Simulation summary

- short-circuited metal-ferroelectric-metal capacitor with (001)-oriented Pca21 Hf$_{0.5}$Zr$_{0.5}$O$_2$ and RuAl(110) electrodes, 8 cation planes thick, ordered alloy, CsCl-type RuAl strained to fit the film, abrupt single-domain model, polarization counted from cubic fluorite, with 1/2 F added for each outermost cation at its top interface, polarized toward the top interface, at the interface that the polarization points away from: r2SCAN+rVV10 (remark: not checked against measurements) d(outermost film cations–first electrode plane) 2.74 Å, buckling of the first electrode layer 0.27 Å, total Bader charge in the interface-side half of the electrode slab 4.06 e/nm², ⟨q$_{Bader}$⟩ of the film's outermost O atoms -1.39 e, maximum protrusion of film oxygen beyond the film's outermost cations 1.58 Å
- a shorted capacitor of wurtzite ZnO (0001) between WSi2(110) electrodes, 8 cation planes thick, tetragonal WSi2 strained to fit the film, abrupt single-domain model, at the interface that the polarization points away from: r2SCAN+rVV10 (remark: not checked against measurements; the electrode is strained by up to 5.8%) d(outermost film cations–first electrode plane) 2.90 Å, buckling of the first electrode layer 0.92 Å, total Bader charge in the interface-side half of the electrode slab 4.47 e/nm², ⟨q$_{Bader}$⟩ of the film's outermost O atoms -1.32 e, maximum protrusion of film oxygen beyond the film's outermost cations 0.80 Å
- wurtzite-type Al$_{0.86}$Sc$_{0.14}$N(0001) capacitor with N-terminated VN(111) electrodes at zero bias, film thickness 8 cation layers, ordered zigzag chains of the minor cation, B1-VN constrained to the film's in-plane lattice, abrupt junctions, one domain, polarization away from the junction considered: r2SCAN+rVV10 (remark: not checked against measurements; an electrode reconstructed) d(outermost film cations–first electrode plane) 3.11 Å, buckling of the first electrode layer 0.21 Å, total Bader charge in the interface-side half of the electrode slab 2.88 e/nm², ⟨q$_{Bader}$⟩ of the film's outermost N atoms -2.06 e, maximum protrusion of film nitrogen beyond the film's outermost cations 0.70 Å
- t-PbZr$_{0.5}$Ti$_{0.5}$O$_3$(001) (space group P4mm) between Ir-terminated IrAl(001) electrodes in short circuit, 17 cation planes thick, ending in (Zr,Ti)O2, ordered alloy, CsCl-type IrAl strained to fit the film, abrupt single-domain model, at the interface that the polarization points toward: r2SCAN+rVV10 (remark: not checked against measurements; the electrode is strained by up to 5.7%) d(outermost film cations–first electrode plane) 1.88 Å, buckling of the first electrode layer 0.00 Å, total Bader charge in the interface-side half of the electrode slab -1.29 e/nm², ⟨q$_{Bader}$⟩ of the film's outermost O atoms -1.22 e, maximum protrusion of film oxygen beyond the film's outermost cations -0.32 Å